Simulation summary

HISS gives an O vacancy near the interface of nitrided SiO2 on 4H-SiC(11-20) (0.6 Å into the amorphous SiO2 from interface 1, at a site bonded to 2 Si) (remark: one site in one model; one charge is only metastable; the defect moves or rebonds away from this site; the same calculation in HSE06 missed its lab check) a (0/-2) charge transition level above the VBM of 4H-SiC of 4.58 eV and a (-1/-2) charge transition level above the VBM of 4H-SiC of 3.95 eV.
rev-vdW-DF2 predicts that the step in which adsorbed CH₂CH(CH₂)O and adsorbed O react to give adsorbed CH₂CH(CH)O and adsorbed OH on Rh(100) has a r(C···H) of the scissile bond in the transition structure of 1.43 angstrom, a H–O distance in the transition state, forming bond of 1.22 angstrom, a TS imaginary mode frequency with a frozen slab (absolute value) of 1524 cm^-1, a net charge on the adsorbate at the saddle point (Bader partitioning) of -1.19 e and a zero-point energy contribution to the forward activation barrier of -0.15 eV.
PBEsol on HSE06 geometries predicts that Y_Zr in zircon (ZrSiO₄) (charge 0, spin 1/2, about C1 symmetry, nucleus: Zr with 8 O at 2.06 to 2.31 Å, 2.13 Å from the atom with the most spin) (remark: the defect's images may have set the spin's place; the isotropic part lacks core polarization) has a ⁹¹Zr anisotropic hyperfine coupling constant b (A∥ = a + 2b) of 0.36 MHz.
r2SCAN+rVV10 gives an O atom (in a molecule with no bond to the surface; bonded to P; accepting 2 H bonds from O) of intact adsorbed BuPO3H2 on hydroxylated α-Al2O3(0001), with 15.3 bridging OH per nm² (coverage 0.73 per nm²) a r(O-P) of 1.50 angstrom, a shortest d(H···A) of the accepted O–H···A hydrogen bonds of 1.90 angstrom and a vertical offset Δz from the highest non-H atom of the pre-adsorption surface of 2.3 angstrom.
RPBE predicts that platinum dialuminide (PtAl₂) (Fm3̄m, #225) (fluorite-type structure, under a constant hydrostatic tension of 2 GPa, in tension along [100], other stresses relaxed, stress and strain counted from the hydrostatic state) has a σ_true at 1% tensile strain of 0.79 GPa, a σ_true at 2.5% tensile strain of 1.89 GPa, a σ_true at 5% tensile strain of 3.61 GPa and a σ_true at 7.5% tensile strain of 5.24 GPa.
DD-PBE0 predicts that one F atom replacing one O atom in amorphous Ga-Zn oxide (Ga:Zn atomic ratio 1:1) (at an O site originally bonded to Ga at 1.86 Å, Ga at 1.87 Å, Zn at 1.93 Å) (remark: a learned potential made the glass; not checked against measurements; one site in one model) has a V_O filling energy per ½F₂ (charge 0 vacant, +1 occupied, εF at the CBM, negative if energy is released) of -3.34 eV and a V_O filling energy per ½F₂ (charge +2 vacant, +1 occupied, εF at the CBM, negative if energy is released) of -5.63 eV.
r2SCAN+rVV10//rev-vdW-DF2 predicts that H loss from SiH₂I₂* to give SiHI₂* and H* on the Si-terminated (101̄2) facet of NbSi₂ already carrying 6.5 Br adatoms per nm² (1.53 nm² cell) (remark: the same calculation in rev-vdW-DF2 missed its lab check on clean surfaces' barriers; the surface itself rearranges; the layer rearranges into a higher form than its reference, and a lower one may exist; the barrier may be far too high, as the top wasn't joined to the reactant; no saddle, as the path falls straight to the products) has a barrier along the proposed path, relative to the adsorbed reactant of 1.42 eV, an energy of the highest point on the proposed reaction path with respect to the isolated adsorbed products of 1.20 eV and an E_max(proposed path) − E(gas-phase reactant) of 0.93 eV.
HSE06-D3(BJ)//r2SCAN+rVV10 gives the reaction PH3(g) → PH2* + H* (dissociative adsorption) at neighbouring atoms of two dimers in one row (bare Ge and bare Ge) on 2×1-reconstructed clean Si(001) (2.36 nm² cell) (remark: r2SCAN+rVV10 missed its lab check on barriers; a state with two lone dangling bonds may have a lower, spin-polarized form) an apparent activation energy (TS relative to the separated reactants) of -0.45 eV and an Ea,rev of 1.09 eV.
B3LYP-D4/C-PCM with no outer waters gives aqueous [Co(CH2N5)(OH)(H2O)4]⁺ (octahedral, singlet, ligand bound by 1 ring N; ligand, in any protonation state: 5-aminotetrazolate) (remark: a structure keeps a stray imaginary mode) a bond length d(Co–N) to the ligand's ring donor atom of 1.882 angstrom, a Co–OOH distance of 1.837 angstrom, a minimum Co–O(H2O) bond distance of 1.933 angstrom and a Co–H2O bond length (max) of 1.996 angstrom.
HSE06 on r2SCAN geometries predicts that brittle cleavage parallel to the (010) crystallographic plane of zirconium oxide (ZrO₂) (P2₁/c, #14) (baddeleyite structure, axes a < b < c, β = 99°, cut between atomic planes 0.08 Å apart, with O outermost on both sides) (remark: not checked against measurements; may depend on the slab's thickness; the slab may have begun to change phase, so it may depend on the thickness) has a relaxed cleavage energy (sum over both faces, 1×1 cell) of 2.83 J m-2.
TASK on r2SCAN geometries gives BP (F-43m) with 6.25% of the P atoms replaced by Ge (2.7×10²¹ cm⁻³) (periodic array of neutral dopants, at the undoped r2SCAN lattice, no spin-orbit coupling) (remark: not checked against measurements) a change in VBM energy due to doping, with the host atom cores as reference of 0.326 eV, a spectral weight retained by the valence band edge of 91 %, a percentage contribution of germanium to the valence band maximum (VBM) of 7.9 %, a doping-induced conduction band edge shift (aligned at the host cores) of 0.159 eV, an unfolded weight at the conduction band edge Ec of 97 % and a Ge-projected weight of the conduction-band edge of 2.4 %.
harmonic transition-state theory on rev-vdW-DF2 predicts that the reaction SiN(CH3)2* → N(CH3)2* + Si* on Mo/Si-terminated tetragonal MoSi2(110) (remark: this method missed its lab check on barriers) has a log10 of the forward rate constant in s⁻¹ at 200 °C of 7.3, a log10 of the forward rate constant in s⁻¹ at 300 °C of 8.4, a log10 of the forward rate constant in s⁻¹ at 400 °C of 9.1 and a base-10 logarithm of the per-site reverse rate constant in s⁻¹ at 300 °C and unit coverages of 6.8.
harmonic transition-state theory on rev-vdW-DF2 predicts that the SiF₂CH₃* → CH₃* + SiF₂* step on the Ni/Si-terminated NiSi(010) slab (bulk axes ordered b < a < c) (remark: this method missed its lab check on barriers) has a log10 of the forward rate constant in s⁻¹ at 200 °C of 3.2, a log10 of the forward rate constant in s⁻¹ at 300 °C of 4.7, a log10 of the forward rate constant in s⁻¹ at 400 °C of 5.8 and a base-10 logarithm of the per-site reverse rate constant in s⁻¹ at 300 °C and unit coverages of 2.0.
r2SCAN+rVV10 gives the etch step *GaF2 + F2(g) → *GaF2-F + F (on 1 P), where F is shared with Ga (F2 splitting its F-F bond; once the site has reacted with 2 F2) on bare (110) surface of GaP (1.25 nm² cell) (remark: a surface atom is also pulled from its site) a product Ga-F bond length (new bond) of 1.96 angstrom.
LAK on r2SCAN geometries predicts that silicon (space group Fd-3m) substitutionally doped with manganese to 3.9×10²⁰ atoms/cm³ (0.781 atomic percent) (periodic array of neutral dopants, at the undoped r2SCAN lattice, no spin-orbit coupling) (remark: not checked against measurements) has a mag. moment/dopant of 3 μB, an atom-resolved magnetic moment M(Mn) of 3.57 μB and a spin magnetic moment on the atoms coordinating Mn of -0.35 μB.
DD-r2SCAN gives Ga on Si's site next to interstitial Ni in diamond cubic Si (Fd-3m) (net spin 1 μB at charge 0 and 0 μB at charge -1) (remark: such values missed their lab check) a vertical photoluminescence energy for electron capture at charge 0 of 0.46 eV, an E_abs for electron photoemission to the conduction band from q = -1 (vertical) of 0.66 eV, an Eem for hole capture at q = -1 (vertical, if radiative) of 0.49 eV and a vertical valence-band-to-defect transition energy, initial charge 0 of 0.69 eV.
rev-vdW-DF2 predicts that a bilayer of PtSSe (Se-Pt-S from the bottom) on HfS2 in AbC CaB stacking (sites lettered from the bottom, anions in capitals, strained to a common lattice) (remark: not checked against measurements) has a Δφ (electrostatic potential in vacuum, above minus below) of -605.6 mV.
PBEsol on rescaled r2SCAN geometries gives Clᵢ in rhodium monosilicide (RhSi) (Pnma, #62) (Cl takes a site of Si and pushes that atom out, under 1 bar of Cl2, if no compound forms) (remark: not checked against measurements) a log10 of the equilibrium concentration of dissolved Cl in atoms per host atom at 100 °C of -71.5, a log10 of the equilibrium concentration of dissolved Cl in atoms per host atom at 400 °C of -41.8 and a log10 of the equilibrium concentration of dissolved Cl in atoms per host atom at 800 °C of -27.9.
r2SCAN-D4/SMD//B3LYP-D4 gives In–O bond cleavage by HF in the indium silicate cluster model In(OH)₂(H₂O)-OSi(OH)₃ in aqueous solution (3 further explicit waters, etchant at 1 mol/L, a path on which the metal first binds the new group) (remark: this method missed its lab check; includes the metal's uptake of water; the metal may hold too few waters; forms with a further bridge, which can be much lower, were left out) a Gibbs free energy of association of the separated reactants into the reactant complex at 25 °C of -62.6 kJ/mol.
r2SCAN molecular dynamics predicts that the recoil ejection of Mo from the surface of initially clean Mo(110) with 3.6 S atoms added per nm² (kick along the outward normal to the Mo atom, which has 10 Mo-Mo and 1 Mo-S bonds to the surface and lies 1.68 Å below the highest atom, 0.84 nm² cell at 0 K, one trajectory after a recoil of 8.081 eV) has a potential energy gain after 14.41 fs of 1.09 eV, a potential energy gain after 26.91 fs of 2.28 eV, a potential energy gain after 43.68 fs of 3.35 eV, a potential energy gain after 62.7 fs of 4.31 eV, a potential energy gain after 80.9 fs of 5.18 eV and a potential energy gain after 106.01 fs of 6.21 eV.
PBEsol on r2SCAN geometries gives Os_Si in titanium silicocarbide (Ti₃SiC₂) (P6₃/mmc, #194) (remark: not checked against measurements) a heat of solution of osmium (references: bulk Os and bulk Si) of 1.77 eV.
LAK on r2SCAN geometries gives a Zn atom (bonded to 4 O; 3.00 Å from the defect) at an O vacancy (charge +2; the missing O was bonded to 2 In and 2 Zn; nearest metals In at 2.1 Å, Zn at 2.4 Å, In at 2.6 Å, Zn at 2.8 Å and Zn at 2.8 Å) in amorphous In-Ga-Zn-O (In:Ga:Zn = 5:1:3) (remark: such values missed their lab check; a learned potential made the glass; includes a lasting rearrangement of the glass) a QCC C_Q for Zn-67 of -20.9 MHz.
DFT-r2SCAN gives 4H-SiC (space group P6₃mc) with 1.56% of the Si atoms replaced by S (7.6×10²⁰ cm⁻³) (periodic array of neutral dopants, site beside 4 C (hexagonal), at the undoped r2SCAN lattice, second-lowest competing form, site symmetry 3m) (remark: not checked against measurements) an energy relative to the preferred form with site symmetry m of 0.04 eV, a mean nearest-neighbour distance of sulfur of 2.008 angstrom, a smallest interatomic separation between S and its nearest neighbors (NN) of 1.809 angstrom, a longest S nearest-neighbor bond length of 2.605 angstrom and a S off-centering distance of 0.61 angstrom.
rev-vdW-DF2 on r2SCAN+rVV10 geometries predicts that Ca adatom on free-standing 1H-phase MoS₂ monolayer with three missing S columns about a single ring (remark: the same calculation in r2SCAN+rVV10 missed its lab check; a lower state that displaces an atom of the sheet isn't counted) has a depth of the deepest binding site below the free-atom energy (positive if bound) of 4.51 eV and a ΔE_min (ref. adatom on pristine sheet) of -3.16 eV.
r2SCAN+rVV10 gives AbA AbA-stacked WSSe bilayer with the lower layer ordered S-W-Se and the upper layer Se-W-S, from the bottom (under a vertical pressure of 2 GPa, sites lettered from the bottom, anions in capitals) (remark: not checked against measurements) a ΔE (ΔH under pressure) vs. AbA BcB stacking of 122.28 meV per unit cell and an interlayer spacing d (between the facing atomic planes) of 3.626 angstrom.
DFT-HSE06 gives the (Sc_Mg–F_O) defect complex in magnesia (MgO) (charge 0, spin 1, about Cs symmetry, nucleus: F with 3 Mg at 1.95 to 1.98 Å and 1 Sc at 2.34 Å, part of the defect, 2.34 Å from the atom with the most spin) (remark: the ground state is unsure; in a test radical the isotropic part was over 25% off the all-electron value) a principal fluorine-19 hyperfine coupling closest to zero of 619 MHz, a principal fluorine-19 hyperfine coupling of intermediate magnitude of 670 MHz, a ¹⁹F hyperfine A-tensor eigenvalue with the largest absolute value of 735 MHz and a core spin-polarization component of the ¹⁹F isotropic HFCC of -23.3 MHz.
r2SCAN on r2SCAN+rVV10 geometries predicts that a surface O atom (bonded to 2 Ga, and to Ti of the adsorbate; 1.8 Å below the adsorbate-free surface's top heavy atom) beside the adsorbed product of the step O-H* + TiCl4 → O-TiCl3* + HCl on (010)-oriented β-Ga₂O₃ with a hydroxylated surface (terminal OH: 5.8 × 10¹⁴ cm⁻², bridging OH: 5.8 × 10¹⁴ cm⁻²) (coverage 0.73 per nm²) (remark: the product may have lower forms) has a Bader effective charge of oxygen in the ground state of -1.21 e and an atoms-in-molecules (AIM) charge on O with the core vacancy present and its charge counted of -0.77 e.
HISS predicts that interstitial O near the interface of amorphous Al2O3 on amorphous SiO2 (4.7 Å into the amorphous Al2O3 from interface 1, bonded to 2 Al + 1 O at charge +1, bonded to 3 Al at charge -2, Fermi level at the VBM of amorphous Al2O3, against O2 molecules) (remark: one site in one model; includes a wider rearrangement of the stack; the defect moves or rebonds away from this site; not converged with the cell's size; its depth differs with its charge; not checked against measurements) has a defect formation energy E_f for q = -2 of 5.47 eV.
TASK predicts that a near-interface V_Ga at HfO₂/GaN(0001) (6.1 Å into the GaN from interface 1, the Ga face, (0001), of GaN against HfO2, at a site bonded to 4 N) (remark: one site in one model; not converged with the cell's size; an unsure charge correction; the same calculation in HSE06 missed its lab check) has an effective correlation energy U_eff at charge state -1 of 0.28 eV and an effective correlation energy U_eff at charge state -2 of -0.04 eV.
rev-vdW-DF2//r2SCAN+rVV10 predicts that the reaction CoCl* + F* + SiCl4(g) → CoCl2* + SiFCl3(g) at a top Co atom (originally bonded to 5 F) on CoF2(110) (1.25 nm² cell) (remark: not checked against measurements; a structure isn't fully relaxed; its electronic state is in doubt) has a reaction energy of the ligand uptake step of -0.83 eV.
r2SCAN+rVV10 gives an O atom (in C5H7O2; bonded to C; accepting 3 H bonds from O) of reacted acetylacetone (enol) (split into C5H7O2 (on Hf) and H (on O)) on hydroxylated m-HfO₂(1̄11) termination (per nm²: 2.3 terminal OH, 2.3 μ-OH, 2.3 H₂O) (coverage 0.76 per nm²) (remark: other products may be lower) a r(O-C) of 1.26 angstrom, a shortest d(H···A) of the accepted O–H···A hydrogen bonds of 1.63 angstrom and a vertical offset Δz from the highest non-H atom of the pre-adsorption surface of 1.2 angstrom.
transition-state theory on PBEsol with r2SCAN+rVV10's prefactor gives the isolated Ti adatom on Al(111) at an A step (square microfacet) (remark: the same calculation in r2SCAN+rVV10 missed its lab check on barriers; the adatom is metastable, as it's lower once it enters or rearranges the surface) a ledge-diffusion hop rate per path along the step bottom at 25 °C of 3.7e+06 s⁻¹, a ledge-diffusion hop rate per path along the step bottom at 100 °C of 6e+07 s⁻¹, a ledge-diffusion hop rate per path along the step bottom at 250 °C of 1.5e+09 s⁻¹ and a ledge-diffusion hop rate per path along the step bottom at 400 °C of 8.7e+09 s⁻¹.